Computed values

At the r2SCAN+rVV10 level, the ligand transfer F* + TiCl4 → Cl* + TiFCl3, which hands Cl to a top Al atom (originally bonded to 3 O and 3 F; already with 1 Cl in place of as many F) on fluorinated α-Al2O3(0001), with 15.3 F per nm² (1.37 nm² cell) (remark: not checked against measurements; a surface atom is also pulled from its site; the product has a lower form) shows an energy of the separated products relative to the separated reactants of 2.33 eV and an E_des of the gaseous product of 0.71 eV.
At the r2SCAN+rVV10//rev-vdW-DF2 level, the reaction Sc(CH3NC(CH3)NCH2)Cp2* → ScCp2* + CH3NC(CH3)NCH2* on Sc/Si-terminated ScSi(010) (axes c < a < b) (remark: this method puts whole depositions too far uphill; an adsorbate's ring lies on the surface, and has nearly left its metal) shows an energy of reaction with all species adsorbed separately of 0.18 eV.
At the rev-vdW-DF2 level, the surface reaction Al(CH₃)₂ClI* → Al(CH₃)ClI* + CH₃* on θ-phase CuAl₂(101) (Al/Cu termination) (remark: this method puts whole depositions too far uphill) shows an energy of reaction with all species adsorbed separately of -0.36 eV.
According to r2SCAN+rVV10//rev-vdW-DF2, CH₃CH(ads) → CH₃(ads) + CH(ads) on Rh(100) (remark: not checked against measurements) has an energy of reaction with all species adsorbed separately of -0.56 eV.
According to optB88-vdW//rev-vdW-DF2, the reaction P(CH3)2* → PCH3* + CH3* on Al/Cu-terminated η2-CuAl(001) (axes b < c < a) (remark: not checked against measurements) has an energy of reaction with all species adsorbed separately of -0.16 eV.
According to RPBE//rev-vdW-DF2, the elementary step *HN(CH₃)₂ → *N(CH₃)₂ + *H on the Ni/Si-terminated (010) facet of NiSi in the cell setting with b < a < c (remark: not checked against measurements) has an energy of reaction with all species adsorbed separately of -0.01 eV.
At the rev-vdW-DF2 level, the reaction AlH2(CH3O)* → AlH(CH3O)* + H* on Al-terminated D023-ZrAl3(110) (remark: this method puts whole depositions too far uphill) shows an energy of reaction with all species adsorbed separately of 0.12 eV.
According to r2SCAN+rVV10//rev-vdW-DF2, the surface reaction CoCl₂* + SiH₃* ⟶ CoCl* + SiH₃Cl* on the Co/Si-terminated CoSi₂(110) slab (remark: this method puts whole depositions too far uphill) has an energy of reaction with all species adsorbed separately of 0.18 eV.
According to r2SCAN+rVV10//rev-vdW-DF2, the reaction Ir(Cp)* + O* → Ir* + cyclo[CH(O)CHCHCHCH]* on Ir(100) (remark: this method puts whole depositions too far uphill) has an energy of reaction with all species adsorbed separately of 0.61 eV.
According to rev-vdW-DF2, the elementary step SiH₂I₂* → SiHI₂* + H* on the Si termination of Mo₃Si(110) at 14.8 nm⁻² F precoverage (lateral cell area: 1.35 nm²) (remark: not checked against measurements; the surface itself rearranges; the layer rearranges into a lower form than its reference; an adsorbed state may be short-lived; it may split as it lands; the layer rearranges into a higher form than its reference, and a lower one may exist; the layer has a lower arrangement that the search missed; may include a further rebuilding of the surface) has an energy of reaction with all species adsorbed separately of 0.02 eV.
According to rev-vdW-DF2, the reaction SiBrI* → SiBr* + I* on Si-terminated ZrSi₂(021) (axes c < a < b) (remark: not checked against measurements) has an energy of reaction with all species adsorbed separately of -1.05 eV.
According to optB88-vdW//rev-vdW-DF2, the reaction Al(CH3CH(CH2)CH3)(iPr-amd)* → Al(CH3CH(CH2)CH3)* + iPr-amd* on Al-terminated NiAl(100) (iPr-amd: N,N'-diisopropylacetamidinate) (remark: this method puts whole depositions too far uphill) has an energy of reaction with all species adsorbed separately of -0.40 eV.
At the rev-vdW-DF2//r2SCAN+rVV10 level, the reaction O-H* + O-Fe(C5H5)* → (O)2Fe* + CpH (later ligand exchange; following O-H* + FeCp2 → O-Fe(C5H5)* + CpH; the grafted Fe is bonded to one O and one OH of the surface) on amorphous SiO2 with 4.1 OH per nm² (1.45 nm² cell) (remark: not checked against measurements; may be largely strain; one patch of a glass that a learned potential made) shows a net reaction energy to the desorbed, separated products of 1.63 eV.
According to r2SCAN+rVV10, the etch step (*Si)(*SiH)2SiH + Br(g) → (*Si)(*SiH)2Si• + HBr(g) (Br• taking H) on Si(110), with one H on each top Si atom (1.25 nm² cell) (remark: not checked against measurements; without the halogen atom's spin-orbit coupling) has an E_rxn (non-interacting products minus non-interacting reactants) of -0.52 eV and a ΔE (separated reactants → adsorbed products) of -0.83 eV.
According to RPBE//rev-vdW-DF2, the reaction H2O* → OH* + H* on Ru(10-15) precovered with 1.2 dmpd per nm² (1.69 nm² cell, dmpd: 2,4-dimethylpentadienyl) (remark: not checked against measurements) has an energy of reaction with all species adsorbed separately of -0.73 eV.
According to rev-vdW-DF2, the surface reaction NH₃_ads → NH₂_ads + H_ads on Ti₅Si₃(0001), Si/Ti termination (remark: not checked against measurements; the program warned about an electronic state) has an energy of reaction with all species adsorbed separately of -1.66 eV.
According to RPBE//rev-vdW-DF2, the elementary step MoCl₅* → MoCl₄* + Cl* on the Si termination of tetragonal MoSi₂(112) at 19.4 nm⁻² Mo precoverage (lateral cell area: 1.24 nm²) (remark: this method puts whole depositions too far uphill; the surface itself rearranges; the layer rearranges into a lower form than its reference; an adsorbed state may be short-lived; it may split as it lands) has an energy of reaction with all species adsorbed separately of -1.99 eV.
At the RPBE//rev-vdW-DF2 level, the reaction Si2H6* → 2 SiH3* on Co/Si-terminated CoSi(100) precovered with 1.9 (Cp) per nm² (lateral cell area: 1.56 nm²) (remark: not checked against measurements; it may split as it lands) shows an energy of reaction with all species adsorbed separately of -0.27 eV.
At the optB88-vdW//rev-vdW-DF2 level, the elementary step TiBr₂(ads) + H(ads) → TiBr(ads) + HBr(ads) on C54-TiSi₂(131) (Si/Ti termination, axes a < b < c) (remark: this method puts whole depositions too far uphill) shows an energy of reaction with all species adsorbed separately of 2.45 eV.
At the ωB97M-V//r2SCAN+rVV10 level, the etch step COF2(g) → COF (on 1 Ni and 1 O) + F (on 2 Ni), with the surface's Ni-O parted (COF2 breaking its C-F bond) on bare NiO(100) (1.38 nm² cell) (remark: not checked against measurements; no Hubbard U) shows a product energy with respect to the separated reactants of -0.32 eV.
At the r2SCAN+rVV10 level, the etch step (*Si)2(*SiCl)GeCl + H(g) → (*Si)(*SiCl)GeHCl + *Si• (H• breaking the Ge-Si back bond, from the Ge side) on chlorine-passivated Si₀.₅Ge₀.₅(100)-2×1 surface with a single Cl bonded to every dimer atom (r(Ge–Cl) 2.16 Å, r(Ge–Si) 2.40, 2.41 and 2.46 Å in the initial state, scission of the 2.41 Å bond, 1.22 nm² cell) (remark: not checked against measurements; one random arrangement of the alloy) shows an energy of reaction (infinitely separated reactants to product) of -0.81 eV.